Compound  Space group  Method  Result
HfIn2Se3  P21/m, #11  DFT-HSE06  calculated lowest direct bandgap 0.62 eV; calculated fundamental gap including spin–orbit effects 0.15 eV; calculated Eg^dir (with SOC) 0.62 eV
La6Bi3Sb2Se  C2/m  r2SCAN+rVV10  shear modulus 33.1 GPa; Young modulus 83.3 GPa; Poisson's ratio (μ) 0.26; theoretical density 7.16 g/cm³; bulk modulus 57.6 GPa; elastic anisotropy index Aᵁ 1.6